At the r²SCAN level, rhombohedral La2NiIr3 (R-3m, rhombohedral) shows a D(EF) with spin-orbit interaction of 0.60 per eV per atom and a cohesive energy including spin-orbit coupling of 5.92 eV/atom. At the r²SCAN level, tetragonal SrMgAu5 (I-4m2, tetragonal) shows a D(EF) with spin-orbit interaction of 0.33 per eV per atom. At the r²SCAN level, tetragonal PdPt7Ge2Bi2 (I4/mmm, tetragonal) shows a D(EF) with spin-orbit interaction of 0.55 per eV per atom. At the r²SCAN level, Cu2AuZn (I-4m2) shows a D(EF) with spin-orbit interaction of 0.28 per eV per atom.